{"compound": "an O vacancy near the interface of SiO2 on Si0.75Ge0.25(001) strained to Si", "system": "5.7 Å into the amorphous SiO2 from interface 1, total charge 0, reaction: Si-Si + NH3 → Si-NH2 + H-Si", "method": "r2SCAN + transition-state theory with a kT/h prefactor", "remark": "one path at one site in one model; an end point may not be fully relaxed; may include a change elsewhere in the stack; not checked against measurements", "lg(k_f/s⁻¹), ZPE-corrected, at 125 °C": -1.9, "lg(k_f/s⁻¹), ZPE-corrected, at 400 °C": 4.4, "log10 of the reverse-reaction rate per second with zero-point vibrational energy correction, 125 °C": -16.6, "log10 of the reverse-reaction rate per second with zero-point vibrational energy correction, 400 °C": -4.3}
{"compound": "a Si dangling bond (backed by one Ge, one O and one Si) near the interface of SiO2 on Si0.5Ge0.5(001) strained to Si", "system": "0.7 Å into the Si0.5Ge0.5 from interface 2, total charge 0, reaction: Si-H + H2O → Si-OH + H2", "method": "HSE06 + transition-state theory with a kT/h prefactor", "remark": "one path at one site in one model; the bonds that change differ from those named; an end point may not be fully relaxed; not checked against measurements", "lg(k_f/s⁻¹), ZPE-corrected, at 125 °C": -5.9, "lg(k_f/s⁻¹), ZPE-corrected, at 400 °C": 2.0, "log10 of the reverse-reaction rate per second with zero-point vibrational energy correction, 125 °C": -5.6, "log10 of the reverse-reaction rate per second with zero-point vibrational energy correction, 400 °C": 2.2}
{"compound": "O-vacancy defect near the SiO₂/Si(001) interface, structure 2", "system": "1.4 Å into the Si from interface 1, total charge 0, reaction: Si-Si + HCl → Si-Cl + H-Si", "method": "r2SCAN + transition-state theory with a kT/h prefactor", "remark": "one path at one site in one model; may include a change elsewhere in the stack; not checked against measurements", "lg(k_f/s⁻¹), ZPE-corrected, at 125 °C": -2.8, "lg(k_f/s⁻¹), ZPE-corrected, at 400 °C": 3.8, "log10 of the reverse-reaction rate per second with zero-point vibrational energy correction, 125 °C": -2.9, "log10 of the reverse-reaction rate per second with zero-point vibrational energy correction, 400 °C": 3.8}
{"compound": "an O vacancy near the interface of SiO2 on the polar faces of 4H-SiC (model 3)", "system": "5.6 Å into the amorphous SiO2 from interface 1, the Si face, (0001), of 4H-SiC against SiO2, total charge 0, reaction: Si-Si + H2 → Si-H + H-Si", "method": "RPBE + transition-state theory with a kT/h prefactor", "remark": "one path at one site in one model; may include a change elsewhere in the stack; not checked against measurements", "lg(k_f/s⁻¹), ZPE-corrected, at 125 °C": -15.8, "lg(k_f/s⁻¹), ZPE-corrected, at 400 °C": -3.8, "log10 of the reverse-reaction rate per second with zero-point vibrational energy correction, 125 °C": -24.7, "log10 of the reverse-reaction rate per second with zero-point vibrational energy correction, 400 °C": -9.1}
{"compound": "near-interfacial V_O in an amorphous HfO₂/SiO₂ bilayer, both layers amorphous", "system": "0.6 Å into the amorphous HfO2 from interface 2, total charge +2, reaction: H in the O vacancy + H on a nearby anion → the vacancy + H2", "method": "r2SCAN + transition-state theory with a kT/h prefactor", "remark": "one path at one site in one model; may include a change elsewhere in the stack; an end point may not be fully relaxed; the reactants have a lower arrangement; not checked against measurements", "lg(k_f/s⁻¹), ZPE-corrected, at 125 °C": -0.5, "lg(k_f/s⁻¹), ZPE-corrected, at 400 °C": 5.2}
{"compound": "O DB with two Hf back bonds near the amorphous HfO₂/monolayer MoS₂ interface", "system": "1.2 Å into the amorphous HfO2 from interface 1, total charge 0, reaction: O-H → bare O + H on a nearby anion", "method": "HSE06+D3(BJ) + transition-state theory with a kT/h prefactor", "remark": "one path at one site in one model; not checked against measurements", "lg(k_f/s⁻¹), ZPE-corrected, at 125 °C": 3.8, "lg(k_f/s⁻¹), ZPE-corrected, at 400 °C": 7.8}